We ran r2SCAN on Cu migration by the interstitial mechanism in TiB2 in P6/mmm and found that its net atomic charge of Cu from Bader analysis, lowest-energy state is -0.62 e, its magnetic moment of Cu in the lowest-energy state is 0.0 μ_B, its ΔV_rel (ground state) is 17.7 Å³, its d_min(Cu-B) in the lowest-energy configuration is 1.89 angstrom and its d_min(Cu-Ti) in the lowest-energy configuration is 2.41 angstrom. When the reaction O-H* + Ru(tmm)(CO)3 → O-Ru(CO)3(tmm·H)* (Ru(tmm)(CO)3 = tricarbonyl(trimethylenemethane)ruthenium) at a full inhibitor layer of trimethoxy(propyl)silane (bound by Si(nPr)(OMe)3 + H* → SiC5H13O2* + CH4O; 2.0 per nm²), less one molecule per cell, on native oxide of tungsten, modeled as amorphous WO3 with 4.1 OH per nm² (1.46 nm² cell) is calculated with HSE06-D3(BJ)//r²SCAN+rVV10 (remark: not checked against measurements; one patch of a glass that a learned potential made), the reaction energy to the adsorbed products, relative to the separated reactants is -0.80 eV. When a surface O atom (bonded to 2 H and Hf; donating an H bond to O; 0.2 Å above the adsorbate-free surface's top heavy atom) beside intact adsorbed (3-aminopropyl)triethoxysilane on OH-terminated m-HfO2(-111) (terminal OH: 2.3 nm⁻², bridging OH: 2.3 nm⁻²) (coverage 0.76 per nm²) is calculated with r²SCAN ΔSCF on r²SCAN+rVV10 geometries (remark: its lab check passed, but had no case like this; partly dissociated, with a bond stretched by over 18%; a bond of the surface opens), the O 1s core ionization energy (relative to the vacuum level of the surface with no adsorbate, calibrated using one experimental peak) is 538.98 eV, the O 1s binding energy shift relative to the substrate peak is 3.78 eV, the initial-state O 1s chemical shift referenced to the substrate signal is 1.96 eV and the final-state (screening) contribution to the O 1s binding energy shift from the substrate line is 1.82 eV. When the reaction Ru(EtCp)2 → C14H17Ru* + H* (by C-H scission; Ru(EtCp)2 = bis(ethylcyclopentadienyl)ruthenium) on clean (110) surface of molybdenum (1.12 nm² cell, gas at 10 Pa) is calculated with transition-state theory on optB88-vdW//r²SCAN+rVV10 (remark: r2SCAN+rVV10 missed its lab check on sticking probabilities; crowded by its periodic images), the log10 of the reverse rate constant in s⁻¹ at 250 °C is 1.3 and the decadic logarithm of the reaction probability per incident molecule at 250 °C is 0.0. When an O atom (bonded to 3 In and 1 Zn; 3.61 Å from the defect) at an O vacancy holding two H (charge 0; as two H on metals; the missing O was bonded to 3 In; nearest metals In at 2.0 Å, In at 2.1 Å, In at 2.3 Å, In at 2.8 Å and In at 3.3 Å) in amorphous In-Zn oxide (In:Zn = 5:1) is calculated with LAK on r²SCAN geometries (remark: such values missed their lab check; a learned potential made the glass), the ¹⁷O quadrupole coupling constant (C_Q) is -0.86 MHz. When atomic H adsorbed on Ir(111) precovered with 13.6 F per nm² (1.03 nm² cell) is calculated with rev-vdW-DF2, the net Bader charge of the adsorbate is 0.05 e, the work-function difference between the surface with and without the adsorbate is -0.03 eV and the maximum harmonic vibrational wavenumber of the adsorbate is 2149 1/cm. We ran B2GP-PLYP-D3(BJ)//ωB97X-D3(BJ) on gaseous CoMe(CO)3⁺ (doublet, cation of: tricarbonyl(methyl)cobalt) and found that its electronic spin-state splitting E_quartet − E_doublet is 1.09 eV. We ran r2SCAN on an O atom (bonded to 1 In, 1 Ga and 1 Zn; to 1 In, 1 Ga and 2 Zn without the defect; 3.62 Å from the defect) at interstitial H (charge -1; as a hydroxyl; nearest metals Zn at 2.4 Å, Ga at 2.5 Å, Ga at 2.5 Å, In at 2.7 Å and Zn at 3.2 Å) in amorphous InGaZnO4 (remark: such values missed their lab check; a learned potential made the glass; metals trap two of the electrons, and in HSE06 such forms are almost never as stable as charge +1; includes a lasting rearrangement of the glass) and found that its ¹⁷O quadrupole coupling constant (C_Q) is -3.05 MHz and its η_Q is 0.74. We ran HSE06 ΔSCF on an O atom (bonded to 1 Si at 1.60 Å and 1 Hf at 1.94 Å with an angle of 142°; 3.3 Å from the defect's centre; 1.3 Å into the amorphous SiO2 from the SiO2/HfO2 interface nearest the channel's lower face) at interstitial H (charge -1; 2.3 Å into the amorphous SiO2 from the SiO2/HfO2 interface nearest the channel's lower face) in a stack of film of HfO2 on SiO2-covered Si(110) (remark: atoms' shifts narrowly missed their lab check; one small model of the interface; a bond of the stack has broken) and found that its O 1s core-level shift relative to the same atom in the defect-free structure is -0.16 eV. We ran ωB97M-V//ωB97X-D3(BJ) on the gas-phase dissociation GaBr3(py) → GaBr2(py) + Br (py: pyridine) (remark: not checked against measurements) and found that its ΔE_diss(0 K) is 3.77 eV. We ran rev-vdW-DF2 on the reaction Al(CH3)2Cl* → Al(CH3)2* + Cl* on Al-terminated γ-TiAl(110) (remark: this method missed its lab check; the top lies below the separated reactants or products) and found that its energy barrier for the surface reaction from the adsorbed initial state is 0.20 eV and its TS energy vs. gas-phase reactant is -1.11 eV. We ran r2SCAN on wurtzite-structure AlN with 6.25% anion-site occupancy by oxygen and 2.08% charge-compensating metal-site vacancies ((0001) film at +2% biaxial strain, Al47N45O3 cell) (remark: not checked against measurements) and found that its longitudinal wave velocity along the c axis at constant electric displacement is 10.48 km/s. When Zr-alloyed SrTiO3 perovskite with 2 Zr on the Ti sublattice per 8 formula units (one quasi-random cell, stress-free, space group Cc, pseudocubic axes a ≤ b ≤ c) is calculated with PBEsol (remark: the same calculation in r2SCAN+rVV10 missed its lab check; the cell is polar, so this may be a frozen ferroelectric's response; omits the quantum motion that keeps real SrTiO3 non-polar), the soft-mode frequency ω_s in the a direction is 43 1/cm, the soft-mode frequency ω_s in the b direction is 43 1/cm, the soft-mode frequency ω_s in the c direction is 132 1/cm, the Δε_soft/ε_ion along a is 0.25, the ratio of the soft-mode dielectric strength to the ionic permittivity along b is 0.25 and the soft-mode fraction of the ionic dielectric tensor component ε_ion,cc is 0.17. When a C atom (in C5H5Ru; bonded to H, 2 C and Ru; one of 5 alike) of the adsorbed product of the step RuCp2 → Ru(C5H5)* + C5H5* on pristine ruthenium (0001) substrate (coverage 0.99 per nm²) is calculated with RPBE ΔSCF on r²SCAN+rVV10 geometries (remark: not checked against measurements; the product may have lower forms), the chemical shift of the carbon 1s binding energy relative to C with one H, 2 C and one Ru as neighbours in ruthenocene vapour, with the surface's pre-adsorption work function added is -0.64 eV. We ran optB88-vdW//rev-vdW-DF2 on the reaction Al(iPr-amd)(C2H5)* → Al(iPr-amd)* + C2H5* on Al-terminated θ-CuAl2(001) (iPr-amd: N,N'-diisopropylacetamidinate) (remark: this method puts whole depositions too far uphill) and found that its reaction energy with each species adsorbed separately is 0.36 eV. We ran PBEsol ΔSCF on r²SCAN+rVV10 geometries on a surface W atom (bonded to 10 W, and to Al of the adsorbate; level with the adsorbate-free surface's top heavy atom; one of 2 alike) beside reacted AlMe2Cl (split into C2H6Al (on W) and Cl (on W)) on bare W(110) (coverage 0.88 per nm²) (remark: its lab check passed, but had no case like this; other products may be lower) and found that its W 4f7/2 binding energy (referenced to the Fermi level, calibrated to one measured line) is 31.05 eV and its W 4f7/2 binding energy shift relative to the substrate peak is -0.34 eV.